r2SCAN predicts that an O atom (bonded to 2 Ga and 1 Zn; 2.98 Å from the defect) at an O vacancy (charge 0; the missing O was bonded to 1 Ga and 2 Zn; nearest metals Ga at 1.4 Å, Zn at 1.6 Å, Zn at 2.2 Å, Ga at 3.1 Å and Ga at 3.5 Å) in amorphous Ga-Zn oxide (Ga:Zn = 1:1) (remark: such values missed their lab check; a learned potential made the glass) has a nuclear quadrupole coupling constant C_Q of ¹⁷O of 4.72 MHz and a η (EFG) of 0.50. LAK on r2SCAN geometries predicts that an O atom (bonded to 2 In and 1 Ga; 2.87 Å from the defect) at an O vacancy holding one H (charge -1; as H on metal; the missing O was bonded to 1 In and 3 Ga; nearest metals Ga at 2.0 Å, Ga at 2.2 Å, Ga at 2.5 Å, In at 2.5 Å and In at 2.9 Å) in amorphous form of InGaZnO₄ (remark: such values missed their lab check; a learned potential made the glass; metals trap two of the electrons, and in HSE06 such forms are almost never as stable as charge +1) has a nuclear quadrupole coupling constant C_Q of ¹⁷O of 5.17 MHz. HSE06 on r2SCAN geometries gives an O atom (bonded to 1 Ga and 3 Zn; to 1 Ga and 2 Zn without the defect; 3.56 Å from the defect) at an O vacancy holding two H (charge 0; as two H on metals; the missing O was bonded to 1 Ga and 3 Zn; nearest metals Zn at 2.0 Å, Zn at 2.1 Å, Ga at 2.6 Å, Zn at 2.8 Å and Zn at 3.3 Å) in a-InGaZnO (In:Ga:Zn = 1:3:6) (remark: such values missed their lab check; a learned potential made the glass) a nuclear quadrupole coupling constant C_Q of ¹⁷O of 3.65 MHz. r2SCAN predicts that an O atom (bonded to 2 In and 2 Zn at 1.91 to 2.32 Å) in a-InGaZnO (In:Ga:Zn = 1:1:2) (quenched, defect-free, sample ID 4) (remark: such values missed their lab check; a learned potential made the glass) has a nuclear quadrupole coupling constant C_Q of ¹⁷O of -2.49 MHz and a η (EFG) of 0.70.